Relaxed structures from a DFT study of the asymmetric 48.9° grain boundary (1 -4 0)/(-10 -2 7) (Σ51) in L12 Al3Li

They can include metastable forms and reference structures, such as a clean host or a free molecule. Learned potentials proposed many of the starting structures, and made any amorphous part.

A form of the boundary (276 Al and 92 Li atoms), relaxed in r2SCAN:
368
Lattice="12.0028 0 -0.01 0 16.4963 0.0033 1.0301 -1.0998 30.684" pbc="T T T"
Al 6.001 0 0
Al 10.016 0.001 0.008
Al 0 8.248 0
Al 7.987 8.241 0.004
Al 3.991 8.262 -0.003
Li 3.976 1.94 0.472
Li 8.018 1.94 0.487
Li 12 1.943 0.491
Al 2.008 10.181 0.48
Al 6.005 10.185 0.475
Al 9.994 10.177 0.481
Al 1.991 3.886 0.971
Al 5.993 3.873 0.951
Al 10.009 3.88 0.975
Al 4.005 12.116 0.954
Al 8.003 12.117 0.971
Al 12.002 12.115 0.957
Li 12.002 5.817 1.443
Al 6.009 14.066 1.446
Li 3.99 5.835 1.458
Li 8.002 5.826 1.462
Al 1.998 14.075 1.454
Al 9.997 14.078 1.463
Al 2.019 7.772 1.937
Al 9.995 7.762 1.938
Al 4.005 16.013 1.927
Al 8.009 16.017 1.942
Al 5.992 7.773 1.953
Al 11.988 16.014 1.96
Al 5.987 1.445 2.409
Li 4.022 9.71 2.45
Li 7.983 9.689 2.439
Li 11.989 9.676 2.4
Al 1.971 1.461 2.46
Al 10.015 1.467 2.49
Al 3.974 3.39 2.905
Al 7.999 3.381 2.895
Al 12.013 3.394 2.917
Al 2.015 11.604 2.885
Al 6.024 11.608 2.909
Al 9.978 11.638 2.922
Al 5.983 5.322 3.341
Li 12 13.538 3.302
Li 4.032 13.557 3.324
Al 2.01 5.348 3.392
Al 10.014 5.318 3.383
Li 8.003 13.572 3.361
Al 12.02 7.251 3.823
Al 3.947 7.312 3.928
Al 8.022 7.281 3.899
Al 2.023 15.531 3.857
Al 6.012 15.525 3.863
Al 9.918 15.516 3.938
Li 3.918 0.969 4.35
Li 8.024 1.004 4.408
Al 9.951 9.224 4.397
Al 2.067 9.26 4.379
Al 5.998 9.251 4.445
Li 11.989 1.024 4.471
Al 5.976 2.895 4.773
Al 11.988 11.122 4.766
Al 2 2.93 4.931
Al 10.023 2.957 4.923
Al 8.018 11.116 4.938
Al 4.016 11.179 4.918
Li 8.005 4.87 5.206
Li 12.082 4.87 5.239
Al 2.064 13.126 5.192
Al 6.073 13.117 5.233
Li 3.917 4.894 5.307
Al 9.94 13.087 5.335
Al 11.999 15.007 5.544
Al 5.976 6.783 5.608
Al 10.066 6.777 5.73
Al 4.067 14.932 5.77
Al 2.006 6.87 5.932
Al 7.965 15.104 5.936
Al 5.865 0.553 6.132
Al 11.993 8.741 6.091
Li 7.938 8.562 6.541
Li 1.928 0.327 6.626
Li 4.073 8.762 6.721
Li 10.026 0.6 6.813
Al 4.019 2.546 6.762
Al 7.998 2.647 6.807
Al 1.993 10.844 6.787
Al 6.009 10.843 6.906
Al 11.962 2.69 6.979
Al 5.989 4.383 7.005
Li 10.235 10.741 6.998
Al 12.056 12.749 6.965
Al 7.975 12.762 7.334
Al 1.869 4.556 7.425
Al 11.062 5.267 7.688
Al 5.185 13.432 7.727
Li 2.363 13.793 7.995
Li 8.263 5.474 8.076
Al 11.889 15.301 8.116
Al 7.384 0.36 8.216
Al 5.848 6.99 8.167
Al 1.371 8.575 8.273
Li 4.453 -0.048 8.502
Al 3.188 6.662 8.643
Li 10.457 8.122 8.636
Al 9.253 14.954 8.629
Al 2.259 2.121 8.674
Al 8.238 10.292 8.694
Al 9.863 3.178 8.835
Al 3.879 11.392 8.777
Li 11.786 1.327 9.412
Al 5.092 4.728 9.396
Al 5.774 9.546 9.356
Al 11.124 13.009 9.401
Al 7.146 2.863 9.493
Li 1.154 11.122 9.503
Al 0.605 6.255 9.575
Al 6.648 14.531 9.572
Al 7.855 7.711 9.815
Al 1.846 16.012 9.81
Al 8.529 12.596 10.061
Al 9.178 0.892 10.19
Li 2.496 4.359 10.163
Al 9.906 5.726 10.249
Al 3.191 9.127 10.204
Li 3.889 14.008 10.29
Al 10.447 10.568 10.422
Al 4.459 2.343 10.466
Al 5.857 12.049 10.734
Al 11.187 15.478 10.741
Al 11.834 3.81 10.829
Li 5.145 7.2 10.765
Li 6.481 0.479 10.918
Al 0.474 8.707 10.897
Al 7.186 5.268 11.075
Al 1.197 13.562 11.111
Al 1.813 1.892 11.331
Li 7.794 10.123 11.355
Al 2.509 6.756 11.51
Al 8.532 14.994 11.512
Li 9.147 3.338 11.584
Al 3.166 11.59 11.552
Al 3.845 -0.045 11.734
Al 9.852 8.171 11.721
Al 4.505 4.778 12.029
Li 10.501 13.04 12.026
Al 5.15 9.651 12.138
Al 11.154 1.41 12.16
Al 5.848 14.508 12.235
Li 11.844 6.259 12.265
Al 6.502 2.856 12.413
Al 0.503 11.111 12.375
Al 7.179 7.682 12.565
Li 1.191 15.964 12.596
Al 1.814 4.319 12.815
Al 7.82 12.569 12.766
Al 8.49 0.919 12.912
Li 2.487 9.173 12.92
Al 9.177 5.76 13.033
Al 3.191 14.01 13.059
Li 3.824 2.366 13.245
Al 9.837 10.615 13.199
Al 4.499 7.227 13.451
Li 5.177 12.079 13.532
Al 10.502 15.479 13.451
Al 11.159 3.826 13.565
Al 5.832 0.43 13.702
Al 11.837 8.681 13.694
Li 6.52 5.283 13.884
Al 0.521 13.528 13.852
Al 7.169 10.124 14.048
Al 1.156 1.884 14.077
Al 1.829 6.737 14.238
Li 7.822 14.983 14.232
Al 2.51 11.589 14.346
Al 8.499 3.342 14.369
Al 3.172 -0.062 14.504
Li 9.172 8.179 14.491
Al 3.826 4.798 14.736
Al 9.831 13.039 14.705
Li 10.497 1.404 14.89
Al 4.5 9.648 14.874
Al 11.168 6.243 15.009
Al 5.166 14.49 15.011
Li 11.851 11.101 15.141
Al 5.845 2.854 15.161
Al 12.505 -0.547 15.333
Al 6.504 7.701 15.343
Li 1.156 4.301 15.544
Al 7.162 12.549 15.524
Al 7.841 0.913 15.674
Al 1.839 9.16 15.676
Al 8.507 5.754 15.811
Li 2.511 13.999 15.795
Al 9.181 10.604 15.949
Al 3.176 2.364 15.98
Li 3.835 7.223 16.194
Al 9.836 15.465 16.181
Al 10.498 3.814 16.339
Al 4.508 12.061 16.316
Al 11.178 8.665 16.447
Li 5.185 0.42 16.453
Al 5.838 5.278 16.637
Al 11.852 13.519 16.608
Al 12.486 1.874 16.833
Li 6.488 10.12 16.801
Al 1.171 6.722 16.991
Al 7.176 14.973 16.983
Al 1.849 11.576 17.12
Al 2.506 -0.076 17.234
Li 7.83 3.324 17.153
Al 8.508 8.175 17.234
Li 9.184 13.037 17.44
Al 3.171 4.787 17.486
Al 9.816 1.393 17.626
Al 3.83 9.643 17.652
Li 10.521 6.23 17.765
Al 4.517 14.484 17.773
Al 5.188 2.833 17.919
Al 11.193 11.083 17.87
Li 11.817 -0.562 18.089
Al 5.828 7.72 18.12
Al 12.505 4.291 18.31
Al 6.505 12.546 18.272
Li 1.163 9.144 18.42
Al 7.159 0.894 18.45
Al 7.858 5.752 18.547
Al 1.854 13.993 18.525
Li 2.506 2.362 18.659
Al 8.503 10.625 18.656
Al 3.155 7.231 18.964
Al 9.163 15.448 18.951
Al 9.842 3.813 19.133
Li 3.86 12.065 19.101
Al 4.475 0.409 19.173
Al 10.498 8.647 19.175
Li 5.214 5.279 19.33
Al 11.194 13.51 19.355
Al 11.81 1.841 19.575
Al 5.821 10.135 19.61
Al 12.533 6.695 19.788
Li 6.527 14.923 19.767
Al 1.82 -0.075 19.945
Li 7.863 8.203 19.92
Al 1.174 11.593 19.856
Al 7.15 3.354 19.951
Al 8.549 13.06 20.219
Al 2.56 4.835 20.263
Li 9.118 1.394 20.395
Al 3.101 9.676 20.436
Al 9.817 6.276 20.481
Li 10.511 11.044 20.522
Al 3.829 14.51 20.495
Al 4.479 2.807 20.624
Al 11.162 -0.61 20.875
Al 5.152 7.692 20.87
Al 6.359 0.872 21.113
Al 12.402 9.147 21.11
Li 11.853 4.281 21.183
Al 5.862 12.54 21.192
Al 1.883 2.394 21.284
Al 7.234 5.857 21.329
Al 7.915 10.675 21.289
Li 1.222 14.076 21.273
Al 3.144 12.225 21.85
Al 9.128 4.011 21.908
Al 4.769 5.11 21.991
Li 2.551 7.281 22.049
Al 9.819 8.741 22.042
Al 10.749 13.282 22.012
Al 3.754 0.449 22.057
Li 8.554 15.45 22.183
Al 11.636 6.828 22.412
Al 7.159 8.412 22.518
Al 5.623 15.043 22.469
Al 1.119 0.101 22.569
Li 4.745 9.929 22.609
Li 10.645 1.61 22.69
Al 7.823 1.97 22.958
Al 1.945 10.136 22.997
Al 11.138 10.847 23.26
Al 5.033 2.641 23.351
Al 0.951 2.654 23.72
Li 2.773 4.662 23.687
Al 7.018 11.019 23.68
Al 1.045 12.713 23.706
Al 6.998 4.56 23.779
Al 11.014 4.558 23.898
Al 5.01 12.755 23.878
Al 8.989 12.857 23.923
Li 2.982 14.803 23.872
Li 8.935 6.641 23.964
Li 5.069 6.841 24.144
Li 11.079 15.076 24.059
Al 1.015 6.662 24.594
Al 7.143 14.85 24.553
Al 5.042 0.298 24.749
Al 11.001 8.533 24.753
Al 8.94 0.471 24.915
Al 2.941 8.626 24.956
Al 1.009 0.396 25.141
Al 7.032 8.62 25.077
Al 3.068 2.315 25.35
Li 0.926 10.532 25.446
Li 9.09 10.508 25.378
Al 6.935 2.286 25.452
Al 10.943 2.276 25.494
Li 5.002 10.533 25.479
Al 4.99 4.287 25.747
Al 8.991 4.224 25.767
Al 2.984 12.446 25.762
Al 11.008 12.473 25.754
Al 1.02 4.281 25.919
Al 7.032 12.508 25.913
Al 7.009 6.152 26.24
Li 1.019 14.379 26.214
Al 10.94 6.143 26.306
Al 3.057 6.179 26.288
Li 4.984 14.399 26.277
Li 9.089 14.433 26.335
Al 3.089 -0.113 26.747
Al 6.995 -0.122 26.822
Al 10.984 -0.129 26.828
Al 4.986 8.121 26.786
Al 9.061 8.09 26.757
Al 0.988 8.152 26.862
Li 5.005 1.831 27.324
Al 2.994 10.085 27.302
Al 7.024 10.081 27.344
Al 10.998 10.055 27.293
Li 8.975 1.846 27.361
Li 1.007 1.865 27.384
Al 3.029 3.764 27.763
Al 6.984 3.795 27.776
Al 10.992 3.798 27.8
Al 0.995 12.008 27.768
Al 5.008 12.021 27.79
Al 9.034 12.013 27.78
Li 5.024 5.714 28.246
Li 8.986 5.693 28.235
Al 2.992 13.935 28.196
Al 11.036 13.942 28.225
Li 1.018 5.727 28.285
Al 7.02 13.958 28.276
Al 1.02 -0.611 28.725
Al 4.998 -0.614 28.743
Al 3.012 7.641 28.747
Al 7.015 7.629 28.732
Al 10.989 7.631 28.748
Al 9.002 -0.61 28.758
Al 3.01 1.325 29.223
Al 6.998 1.336 29.24
Al 11.009 1.328 29.232
Li 1.005 9.585 29.242
Li 5.006 9.577 29.223
Li 9.018 9.568 29.227
Al 1.005 3.287 29.728
Al 5.004 3.285 29.714
Al 9.003 3.287 29.731
Al 2.998 11.523 29.711
Al 7.014 11.529 29.734
Al 11.016 11.516 29.714
Al 3.013 5.225 30.204
Al 7.002 5.218 30.211
Al 11 5.222 30.206
Li 4.99 13.463 30.198
Li 9.032 13.463 30.213
Li 13.01 13.46 30.184
Al 2.991 -1.094 30.674

A form of the boundary (276 Al and 92 Li atoms), relaxed in r2SCAN:
368
Lattice="12.0028 0 0.0014 0 16.4963 -0.0041 1.0793 -1.156 30.6523" pbc="T T T"
Al 6.001 0 0
Al 10.016 0.003 0.003
Al 0 8.248 0
Al 4.018 8.25 -0.001
Al 7.988 8.239 0
Al 1.99 16.486 -0.003
Li 3.976 1.939 0.469
Li 8.021 1.944 0.473
Li 12.003 1.942 0.484
Al 2.005 10.184 0.489
Al 6.004 10.186 0.475
Al 9.992 10.178 0.485
Al 5.995 3.872 0.941
Al 1.995 3.885 0.963
Al 10.012 3.877 0.966
Al 4.005 12.118 0.967
Al 8.002 12.118 0.979
Al 11.999 12.116 0.967
Li 12.004 5.815 1.437
Li 3.992 5.834 1.455
Li 8.007 5.822 1.453
Al 1.994 14.072 1.469
Al 6.009 14.067 1.455
Al 9.995 14.082 1.473
Al 2.02 7.771 1.933
Al 9.998 7.759 1.933
Al 4.001 16.012 1.932
Al 8.005 16.021 1.937
Al 5.995 7.772 1.95
Al 11.989 16.013 1.962
Al 5.993 1.449 2.396
Li 7.981 9.686 2.432
Li 11.987 9.681 2.407
Al 1.972 1.46 2.456
Al 10.016 1.466 2.482
Li 4.026 9.711 2.452
Al 3.977 3.386 2.897
Al 8.007 3.383 2.885
Al 12.015 3.393 2.907
Al 2.014 11.608 2.894
Al 6.02 11.611 2.918
Al 9.972 11.636 2.931
Al 5.99 5.317 3.332
Li 11.991 13.538 3.321
Li 4.027 13.567 3.344
Al 2.013 5.346 3.383
Al 10.019 5.316 3.376
Li 7.995 13.572 3.37
Al 12.023 7.248 3.818
Al 3.949 7.31 3.922
Al 8.029 7.279 3.89
Al 2.011 15.531 3.867
Al 6.023 15.537 3.866
Al 9.908 15.517 3.943
Li 3.922 0.961 4.345
Li 8.024 1.005 4.399
Al 9.956 9.222 4.388
Al 2.067 9.252 4.376
Al 6.001 9.257 4.448
Li 11.987 1.032 4.455
Al 5.98 2.888 4.757
Al 11.985 11.131 4.792
Al 2.006 2.928 4.915
Al 10.026 2.958 4.916
Al 8.02 11.109 4.933
Al 4.016 11.175 4.924
Li 8.017 4.868 5.2
Li 12.091 4.866 5.23
Al 2.078 13.138 5.225
Al 6.047 13.125 5.246
Li 3.922 4.897 5.293
Al 9.936 13.085 5.356
Al 5.983 6.782 5.593
Al 11.96 15.027 5.56
Al 10.075 6.765 5.724
Al 4.042 14.942 5.818
Al 2.011 6.863 5.928
Al 7.952 15.099 5.931
Al 5.86 0.561 6.136
Al 11.991 8.732 6.087
Li 7.954 8.552 6.524
Li 1.947 0.33 6.607
Al 4.023 2.554 6.742
Li 4.086 8.747 6.725
Li 10.072 0.602 6.807
Al 8.005 2.627 6.79
Al 1.995 10.813 6.777
Al 6.004 10.844 6.918
Al 11.991 2.682 6.963
Al 6 4.379 6.977
Li 10.269 10.749 7.047
Al 12.098 12.752 6.993
Al 7.981 12.729 7.326
Al 1.894 4.537 7.41
Al 11.076 5.247 7.678
Al 5.218 13.445 7.752
Al 2.475 13.833 7.965
Li 8.268 5.404 8.099
Al 12.061 15.215 8.135
Al 7.459 0.301 8.161
Al 5.87 6.958 8.152
Al 1.386 8.547 8.26
Li 4.529 -0.068 8.512
Al 3.214 6.636 8.63
Li 10.477 8.087 8.627
Li 9.335 14.882 8.634
Al 2.298 2.091 8.667
Al 8.242 10.247 8.688
Al 9.902 3.136 8.815
Al 3.859 11.415 8.774
Al 5.781 9.507 9.335
Li 11.841 1.258 9.368
Al 5.132 4.69 9.378
Al 11.157 12.952 9.413
Al 7.182 2.814 9.474
Li 1.173 11.09 9.492
Al 0.633 6.224 9.56
Al 6.718 14.493 9.569
Al 7.875 7.681 9.803
Al 1.984 15.98 9.787
Li 2.533 4.334 10.144
Al 8.559 12.545 10.055
Al 9.229 0.842 10.155
Al 9.938 5.693 10.24
Al 3.209 9.102 10.184
Li 3.952 13.984 10.295
Al 10.473 10.526 10.423
Al 4.5 2.31 10.454
Li 5.174 7.159 10.75
Al 5.882 12.016 10.709
Al 11.246 15.427 10.694
Al 11.875 3.773 10.798
Li 6.537 0.435 10.885
Al 0.504 8.67 10.889
Al 7.226 5.228 11.06
Al 1.248 13.506 11.088
Al 1.859 1.877 11.327
Li 7.821 10.095 11.341
Al 2.544 6.727 11.493
Al 3.201 11.552 11.549
Al 8.579 14.951 11.503
Li 9.192 3.288 11.554
Al 3.896 -0.072 11.726
Al 9.879 8.135 11.707
Al 4.541 4.742 12.01
Li 10.533 13.003 12.022
Al 11.21 1.368 12.127
Al 5.181 9.622 12.117
Li 11.879 6.224 12.248
Al 5.891 14.477 12.229
Al 6.544 2.82 12.391
Al 0.533 11.076 12.365
Al 7.212 7.647 12.546
Li 1.235 15.927 12.566
Al 1.852 4.285 12.795
Al 7.857 12.531 12.761
Al 8.54 0.879 12.882
Li 2.522 9.14 12.906
Al 9.215 5.719 13.018
Al 3.226 13.979 13.041
Li 3.867 2.333 13.231
Al 9.87 10.577 13.194
Al 4.535 7.194 13.435
Al 10.553 15.436 13.432
Al 11.197 3.787 13.54
Li 5.211 12.047 13.519
Al 5.881 0.395 13.688
Al 11.871 8.645 13.681
Al 0.561 13.491 13.839
Li 6.559 5.245 13.867
Al 7.204 10.091 14.034
Al 1.193 1.852 14.064
Al 1.869 6.706 14.22
Li 7.87 14.945 14.214
Al 8.541 3.3 14.348
Al 2.548 11.555 14.337
Al 3.211 -0.097 14.49
Li 9.207 8.142 14.475
Al 3.867 4.766 14.713
Al 9.871 13.001 14.692
Li 10.539 1.366 14.869
Al 4.541 9.616 14.858
Al 11.204 6.209 14.991
Al 5.207 14.46 14.999
Al 5.884 2.819 15.143
Li 11.894 11.062 15.134
Al 6.543 7.666 15.326
Al 0.541 15.915 15.322
Li 1.192 4.271 15.518
Al 7.202 12.514 15.509
Al 7.879 0.872 15.653
Al 1.881 9.124 15.661
Al 8.545 5.716 15.794
Li 2.547 13.966 15.783
Al 9.219 10.566 15.939
Al 3.214 2.332 15.96
Li 3.879 7.191 16.177
Al 9.875 15.43 16.162
Al 10.538 3.778 16.315
Al 4.545 12.033 16.304
Li 5.216 0.387 16.438
Al 11.217 8.627 16.432
Al 5.881 5.242 16.618
Al 11.893 13.481 16.588
Al 12.524 1.842 16.813
Li 6.527 10.088 16.785
Al 1.214 6.688 16.971
Al 7.205 14.937 16.964
Li 7.875 3.286 17.133
Al 1.888 11.545 17.112
Al 2.532 -0.103 17.22
Al 8.55 8.139 17.217
Li 9.219 13 17.421
Al 3.215 4.756 17.458
Al 9.859 1.354 17.611
Al 3.871 9.614 17.634
Li 10.564 6.193 17.746
Al 4.546 14.454 17.77
Al 5.229 2.802 17.891
Al 11.234 11.048 17.857
Li 11.85 -0.594 18.086
Al 5.873 7.685 18.106
Al 12.553 4.257 18.286
Al 6.541 12.513 18.261
Al 7.194 0.856 18.423
Li 1.207 9.109 18.403
Al 7.905 5.711 18.535
Al 1.876 13.965 18.525
Li 2.553 2.33 18.63
Al 8.544 10.591 18.642
Al 3.206 7.198 18.945
Al 9.189 15.405 18.926
Al 4.506 0.382 19.149
Al 9.884 3.78 19.103
Li 3.894 12.045 19.098
Al 10.541 8.606 19.159
Li 5.265 5.238 19.31
Al 11.226 13.455 19.325
Al 11.838 1.827 19.564
Al 5.86 10.105 19.592
Al 12.581 6.663 19.763
Li 6.548 14.898 19.767
Al 7.204 3.317 19.943
Li 7.911 8.173 19.902
Al 1.211 11.559 19.854
Al 1.839 -0.094 19.958
Al 2.613 4.806 20.229
Al 8.585 13.023 20.198
Li 9.134 1.348 20.357
Al 3.148 9.64 20.412
Al 9.876 6.231 20.468
Li 10.552 10.999 20.507
Al 3.857 14.491 20.497
Al 4.526 2.788 20.597
Al 5.211 7.652 20.849
Al 11.102 -0.647 20.865
Al 6.367 0.839 21.083
Al 12.453 9.108 21.092
Al 1.928 2.381 21.239
Li 11.913 4.243 21.16
Al 5.904 12.519 21.178
Al 7.305 5.825 21.317
Al 7.953 10.642 21.274
Li 1.245 14.074 21.284
Al 3.183 12.197 21.837
Al 9.226 3.918 21.877
Li 3.751 0.451 22.018
Al 4.843 5.085 21.964
Li 2.608 7.246 22.025
Al 9.872 8.696 22.022
Al 10.788 13.242 21.985
Li 8.556 15.401 22.14
Al 11.699 6.786 22.392
Al 1.024 0.118 22.517
Al 7.215 8.375 22.5
Al 5.627 15.032 22.491
Li 4.818 9.928 22.552
Al 10.611 1.5 22.687
Al 7.868 1.888 22.9
Al 2.009 10.086 22.974
Al 11.192 10.796 23.242
Al 5.104 2.604 23.326
Li 2.817 4.584 23.605
Al 0.987 2.581 23.659
Al 7.082 4.489 23.734
Al 7.086 10.954 23.675
Al 1.094 12.651 23.689
Li 3.014 14.731 23.845
Al 11.091 4.519 23.875
Li 8.999 6.586 23.927
Al 5.081 12.706 23.862
Al 9.062 12.779 23.91
Li 11.138 15.003 24.045
Li 5.132 6.781 24.128
Al 7.226 14.772 24.516
Al 1.095 6.601 24.565
Al 5.134 0.233 24.721
Al 11.074 8.47 24.724
Al 9.044 0.391 24.834
Al 3.011 8.568 24.928
Al 1.126 0.306 25.092
Al 7.103 8.551 25.059
Al 3.149 2.247 25.296
Al 7.039 2.208 25.406
Al 11.008 2.195 25.427
Li 9.163 10.436 25.359
Li 0.995 10.466 25.422
Li 5.069 10.464 25.452
Al 5.065 4.224 25.719
Al 9.069 4.157 25.728
Al 3.059 12.375 25.736
Al 11.08 12.404 25.737
Al 1.101 4.202 25.86
Al 7.105 12.444 25.895
Al 7.085 6.075 26.203
Li 1.099 14.301 26.197
Al 3.13 6.111 26.264
Al 11.019 6.081 26.276
Li 5.062 14.327 26.252
Li 9.163 14.372 26.306
Al 3.177 -0.184 26.709
Al 9.136 8.022 26.73
Al 7.062 -0.204 26.786
Al 11.074 -0.199 26.785
Al 1.062 8.084 26.834
Al 5.057 8.053 26.762
Li 1.095 1.795 27.331
Li 5.091 1.76 27.282
Li 9.059 1.766 27.308
Al 3.067 10.017 27.276
Al 7.096 10.016 27.32
Al 11.073 9.987 27.269
Al 3.113 3.696 27.721
Al 7.065 3.722 27.734
Al 1.07 11.939 27.745
Al 11.072 3.724 27.758
Al 9.108 11.946 27.755
Al 5.078 11.95 27.767
Li 5.105 5.647 28.22
Li 9.059 5.622 28.2
Li 1.098 5.652 28.245
Al 3.07 13.866 28.17
Al 11.114 13.873 28.196
Al 7.093 13.883 28.256
Al 1.097 -0.681 28.69
Al 5.08 -0.689 28.715
Al 9.084 -0.679 28.72
Al 3.088 7.574 28.719
Al 7.09 7.561 28.702
Al 11.066 7.561 28.718
Al 3.091 1.251 29.179
Al 7.076 1.266 29.197
Al 11.092 1.261 29.183
Li 1.082 9.517 29.215
Li 5.079 9.51 29.199
Li 9.093 9.499 29.197
Al 1.086 3.217 29.684
Al 5.084 3.214 29.673
Al 9.081 3.215 29.685
Al 11.091 11.448 29.689
Al 3.073 11.456 29.686
Al 7.09 11.461 29.711
Al 7.081 5.147 30.177
Al 11.08 5.149 30.163
Al 3.094 5.154 30.167
Li 1.083 13.391 30.168
Li 5.065 13.389 30.179
Li 9.109 13.394 30.182
